Simulation summary

compound, space group, system, method, remark, result
sinoite (Si2N2O), -, "complex of C substituting for N and C substituting for N, charge +1, spin 1/2, about C1 symmetry, nucleus: C with 3 Si at 1.82 to 1.87 Å, part of the defect and with the most spin", PBEsol on HSE06 geometries, this charge is never the stable one, carbon-13 contact hyperfine coupling 38.9 MHz; ¹³C anisotropic hyperfine parameter b (A∥ = a + 2b) 48.2 MHz; site spin magnetisation (Voronoi-cell integration) 0.559 electrons
bare W(110), -, "inhibitor layer of hexamethyldisilazane (bound by SiMe3(NHSiMe3) → Si2C6H18N* + ½ H2), 1.48 nm² cell", RPBE//r²SCAN+rVV10, r2SCAN+rVV10 missed its lab check on layers' densities and losses, differential reaction energy per molecule between coverages of 0 and 0.7 nm⁻² 0.68 eV; differential reaction energy per molecule between coverages of 0.7 and 1.3 nm⁻² 1.31 eV
one aluminum atom on an unsupported 1H-WSe2 monolayer with a pair of selenium vacancies stacked directly above one another in the two faces, -, -, r²SCAN+rVV10, not checked against measurements; assumes that the spin changes freely, penetration barrier through the sheet from the landing site 1.93 eV
polar orthorhombic (Pca21) Hf0.5Zr0.5O2 with Y on 6.25% of the cation sites and compensating vacancies on 1.56% of the O sites, -, "(001) film at -2% biaxial strain, one quasi-random Hf15Zr15Y2O63 cell, uniform polarization reversal with oxygen crossing the cation planes, through Pbcm", HSE06 on r²SCAN+rVV10 geometries, not checked against measurements, ferroelectric switching energy barrier 165.9 meV per formula unit
reaction Sc(acac)3* → Sc(acac)2* + acac* on Al/Sc-terminated Al3Sc(111), -, acac: acetylacetonate, RPBE//rev-vdW-DF2, "DFT didn't follow the whole path; the reactant is unbound in this method, so this means little", reaction barrier measured from the adsorbed reactant 0.24 eV
Ru5 cluster adsorbed on monolayer WSe2, -, "most stable configuration found, no reaction with the surface", DFT (PBEsol), the same calculation in r2SCAN+rVV10 missed its lab check; rests on an intact structure that is metastable against reacting with the surface, reaction energy for dissociation into adsorbed fragments of 3 and 2 atoms 4.40 eV
Rh growth on Rh(111) by thermal ALD with dicarbonyl(ethylcyclopentadienyl)rhodium followed by O2 and then CH3OH, -, "doses: 10 Pa for 2 s then 100 Pa for 10 s then 100 Pa for 10 s, with 5 s purges", a mean-field microkinetic model on r²SCAN+rVV10//rev-vdW-DF2 (worse than guessing on published processes), "this model missed its lab check; the model has no sink for the precursor's carbon, so any that stays limits growth; the slab's lower magnetic state isn't used", lower limit of the ALD temperature window (scanned from 50 to 400 °C) 225 °C
a-InGaZnO4 (6.9 OH/nm²), -, "surface Ga atom (bonded to 4 O, and to N of the adsorbate; 2.3 Å below the adsorbate-free surface's top heavy atom) beside intact adsorbed HNMe2, surface coverage 0.86 nm⁻²", PBEsol ΔSCF on r²SCAN+rVV10 geometries, "its lab check passed, but had no case like this; one small patch, and a learned potential made the glass; the surface is metastable, as it has a lower form", Ga 2p3/2 chemical shift referenced to the substrate's own Ga 2p3/2 line 0.45 eV
"dehydrated amorphous SiO2 with strained, exposed Si sites and 1.4 free OH/nm²", -, "O atom (bonded to H and O, and to Si of the surface; donating an H bond to O) of intact adsorbed H2O2, surface coverage 0.69 nm⁻²", r²SCAN on r²SCAN+rVV10 geometries, "one small patch, and a learned potential made the glass; the surface is metastable, as it has a lower form; less sure, as electrons probably drifted into a level that the hole pulls down", "net Bader charge of the core-ionized oxygen atom, core-hole charge included -0.55 e; increase in the adsorbate's Bader electron population with the core hole (an overestimate of the charge transfer) 0.26"
Si–O bond cleavage in Si(OSiH3)2(OH)-OSiH3 (a cluster model of SiO2) by HF in aqueous solution, -, "explicit solvation by 3 further H2O, 1 mol dm⁻³ etchant, by an associative mechanism", DLPNO-CCSD(T)/CBS//B3LYP-D4 plus ωB97M-V/SMD solvation, "this method missed its lab check; in ωB97M-V/SMD it lies below a neighboring minimum, so is no barrier from that side", "Gibbs free energy of the second transition state (H transfer) relative to the separated reactants at 25 °C 57.3 kJ mol⁻¹; G_rel of the 3rd TS (Si-O bond-breaking step, T = 25 °C, zero at isolated reactants) 48.7 kJ mol⁻¹"
adsorbed CH3C on Si-terminated tetragonal WSi2(112), -, -, RPBE//rev-vdW-DF2, the same calculation in rev-vdW-DF2 missed its lab check, energy of formation from CH4(g) and H2(g) 2.02 eV
cubic AlNi, "Pm-3m, #221", "glide by [001] on the (110) slip plane, 3% out-of-plane compression, with work against the resulting constant stress counted in the energy", LDA on r²SCAN geometries, not checked against measurements, unstable stacking fault energy γ_usf with relaxation only normal to the slip plane 1714 mJ/m²
gaseous Rh(OAc)2⁺, -, "singlet, cation of: bis(acetato)rhodium", ωB97X-D3(BJ), a ground state's spin is unsure, E_ZPE 2.845 eV
CF3CH2OH adsorbed on bare Cu(111), -, "coverage 1.14 per nm², intact", rev-vdW-DF2, the same calculation in r2SCAN+rVV10 missed its lab check, adsorption energy (negative if bound) -0.35 eV
(10-14) MgCl2 surface, -, "reaction Mg(hfac)2* → Mg vacancy + Mg(hfac)2(g) at a top Mg atom (originally bonded to 5 Cl), 1.56 nm² surface cell", rev-vdW-DF2//r²SCAN+rVV10, not checked against measurements, etch product desorption energy 1.91 eV
"amorphous mixed oxide of indium, gallium and zinc in the atomic proportions 2:1:1", -, "Ga atom (bonded to 5 O; 3.30 Å from the defect) at interstitial H (charge -1; as H on metal; nearest metals Zn at 1.7 Å, Zn at 1.8 Å, In at 2.1 Å, In at 3.1 Å and In at 3.3 Å)", r2SCAN meta-GGA, such values missed their lab check; a learned potential made the glass; usually not the lowest form at this charge, ⁷¹Ga NMR quadrupolar coupling parameter C_Q 17.3 MHz; asymmetry parameter of the nuclear quadrupole interaction 0.15
tetragonal (P42/nmc) ZrO2, -, "clamped to the polar phase's (011) plane at 0% biaxial strain, in its own lowest orientation", r²SCAN+rVV10, -, effective coordination number around Zr 6.4; average first-shell bond length of Zr 2.149 Å; effective coordination number around O 3.2; average first-shell bond length of O 2.149 Å
interstitial molecular O2 in amorphous indium gallium oxide (In:Ga = 2:1), -, "void-adjacent site where it sits as triplet O2 in charge state 0, neither O bonded to a metal, E_F at the CBM, relative to O2 gas", DD-PBE0, "a learned potential made the glass; not checked against measurements, and a related check on crystals missed; without dispersion; one site in one model", E_f (q = 0) 1.22 eV; E_f (q = -1) 0.80 eV
"hydroxylated monoclinic HfO2(-111), with 2.3 terminal OH and 2.3 bridging OH per nm²", -, "C atom (bonded to 3 H and C; one of 3 alike) of intact adsorbed AlEt3, coverage 0.76 per nm²", r²SCAN ΔSCF on r²SCAN+rVV10 geometries, not checked against measurements; a bond of the surface opens, carbon 1s core-electron binding energy shift (ΔCEBE) relative to the C site bonded to 3 H and one C in gaseous Al(C2H5)3 -1.06 eV; initial-state part of the C 1s shift (relative to C bonded to 3 H and C in gaseous AlEt3) 0.00 eV; final-state (screening) part of the C 1s shift (relative to C bonded to 3 H and C in gaseous AlEt3) -1.06 eV
"amorphous mixed oxide of indium, gallium and zinc in the atomic proportions 3:1:1", -, "In atom (bonded to 6 O; to 5 O without the defect; 2.53 Å from the defect) at interstitial H (charge -1; as a hydroxyl; nearest metals Ga at 2.3 Å, In at 2.5 Å, In at 2.5 Å, In at 2.8 Å and Ga at 2.9 Å)", r2SCAN meta-GGA, "not checked against measurements; a learned potential made the glass; it may ionize in a larger cell; metals trap two of the electrons, and in HSE06 such forms are almost never as stable as charge +1; includes a lasting rearrangement of the glass; without the cell's charged background, about 0.2 eV higher per unit of positive charge; with the core hole its sign may differ", "In 1s binding energy shift in the initial-state approximation, relative to the In mean in the pristine film -0.11 eV; In 1s binding energy shift without final-state effects, relative to the same atom in the absence of the defect -0.28 eV"
amorphous Ga-Zn oxide (Ga:Zn = 1:2), -, -, r2SCAN meta-GGA, a learned potential made the glass; not checked against measurements, mean effective mass of electrons 0.263 mₑ
organosilica glass (SiCOH) with Si:CH3 = 3:2 (model composition Si27C18O45H54), -, "one triplet O2 molecule, min.-energy site, 1 cell, d(center–nearest atom) = 3.13 Å in pristine glass, min. contact d(O···H) = 2.70 Å", r²SCAN on r²SCAN+rVV10 geometries, not checked against measurements; the glass is a bond-switching model; the search can miss sites where the gas takes an electron or reacts, incorporation energy relative to the isolated gas species (negative if bound) -0.10 eV
alpha-Al2O3, R-3c, "C on Al's site next to interstitial O, charge -3, atom: Al with 5 O at 1.76 to 2.27 Å and 1 C at 1.86 Å, 1.9 Å from the defect", r2SCAN meta-GGA, -, QTAIM atomic charge of Al in the ground state 2.47 e; change in Al Bader charge relative to the perfect crystal -0.04 e
rutile TiO2, P42/mnm, "interstitial H, charge +1, Cs symmetry", RPBE at r²SCAN's lattice, the perfect host has unstable modes in r2SCAN, H–O bond length at the defect 0.983 Å; H...O separation between the hydrogen of the defect and the closest acceptor it points towards 2.069 Å
"p(2×1)-O/Mo(110) (0.5 ML, threefold hollow)", -, "O atom (bonded to N, and to Mo of the surface) of intact adsorbed N2O, surface coverage 0.89 nm⁻²", r²SCAN ΔSCF on r²SCAN+rVV10 geometries, "at best metastable, as a reacted form is lower", "binding energy of the O 1s photoemission line (zero at the Fermi level, calibrated using one measured line) 530.85 eV"
clean TiN(100), -, "N atom (in C6H18HfN3; bonded to 2 C and Hf) of the adsorbed product of the step Hf(NMe2)4 → Hf(NMe2)3* + NMe2*, surface coverage 0.86 nm⁻²", r²SCAN ΔSCF on r²SCAN+rVV10 geometries, not checked against measurements; the program warned about the relaxation's electronic state; the product may have lower forms, "N 1s XPS binding energy shift due to initial-state effects, relative to N attached to 2 C and Hf in TDMAH vapor, with the surface's pre-adsorption work function added 0.69 eV"
"amorphous mixed oxide of indium, gallium and zinc in the atomic proportions 4:2:3", -, "Ga atom (bonded to 4 O; 3.18 Å from the defect) at an O vacancy holding two H (charge 0; as two H on metals; the missing O was bonded to 3 In and 1 Zn; nearest metals Zn at 2.1 Å, In at 2.2 Å, In at 2.3 Å, In at 2.5 Å and Zn at 3.1 Å)", r2SCAN meta-GGA, "such values missed their lab check; a learned potential made the glass; the sign means little, as η is near 1", ⁷¹Ga NMR quadrupolar coupling parameter C_Q -15.5 MHz; asymmetry parameter of the nuclear quadrupole interaction 0.99
gas-phase DI channel e⁻ + IrCl3Br → 2e⁻ + IrCl3⁺ + Br, -, -, PBE0-D3(BJ)//ωB97X-D3(BJ), "not checked against measurements; includes a large, rough spin-orbit shift; a ground state's spin is unsure", thermochemical onset at 0 K 11.27 eV
amorphous In-Ga-Zn oxide (In:Ga:Zn = 2:1:2), -, "O atom (bonded to 2 In, 1 Ga and 1 Zn; 3.84 Å from the defect) at interstitial H (charge +1; as a hydroxyl; nearest metals Zn at 2.5 Å, Zn at 2.6 Å, In at 2.8 Å, Zn at 2.9 Å and Zn at 3.0 Å)", r2SCAN meta-GGA, "not checked against measurements; a learned potential made the glass; without the cell's charged background, about 0.2 eV higher per unit of positive charge; with the core hole its sign may differ", "O 1s binding energy shift in the initial-state approximation, relative to the O mean in the pristine film -0.06 eV; O 1s binding energy shift without final-state effects, relative to the same atom in the absence of the defect 0.10 eV"
Hf2Si, I4/mcm, "(001) top surface, current along [100], single crystal with fully diffuse surfaces", r²SCAN + a Boltzmann size-effect model, not checked against measurements; its bulk resistivity comes from a calculation that missed its lab check, "295 K resistivity of a square nanowire, 5 nm × 5 nm cross-section 101 μΩ-cm; 295 K resistivity of a square nanowire, 10 nm × 10 nm cross-section 67.4 μΩ-cm; 295 K resistivity of a square nanowire, 20 nm × 20 nm cross-section 50.0 μΩ-cm"
"a single Ru adatom on Si(100)-(2×1), with one Cl on each dimer atom", -, including any reaction with the surface, r²SCAN+rVV10, "this method missed its lab check; an atom lies within the surface; it reacts with the surface, and a lower structure may well be missing", energy required to remove the adatom from the surface to vacuum as a free atom 4.65 eV
0.25 ML O(hcp)/Ru(0001)-(2×2), -, "surface Ru atom (bonded to O and 9 Ru, and to C of the adsorbate; 1.1 Å below the adsorbate-free surface's top heavy atom; one of 2 alike) beside intact adsorbed 3-hexyne, surface coverage 0.99 nm⁻²", r²SCAN ΔSCF on r²SCAN+rVV10 geometries, "its lab check passed, but had no case like this", "binding energy of the Ru 3d5/2 photoemission line (zero at the Fermi level, calibrated using one measured line) 280.11 eV; Ru 3d5/2 chemical shift referenced to the substrate's own Ru 3d5/2 line 0.11 eV; Ru 3d5/2 BE shift from the substrate line (initial-state part only) 0.11 eV; final-state contribution to the Ru 3d5/2 core-level shift relative to the substrate peak 0.00 eV"